Simulation summary

Within r²SCAN, the Σ19 (532)[-111] symmetric tilt grain boundary in CsCl-type NiAl (remark: may depend on the cell's size) is found to have a closest Al-Al approach of 2.59 Å, a d<sub>min</sub>(Al-Ni) of 2.33 Å and a closest Ni-Ni approach of 2.50 Å.
Within r²SCAN, the fcc Al Σ3 [1-10] ATGB with (33-1)/(1 1 13) planes (remark: a lower structure may exist) is found to have a closest Al-Al approach of 2.70 Å.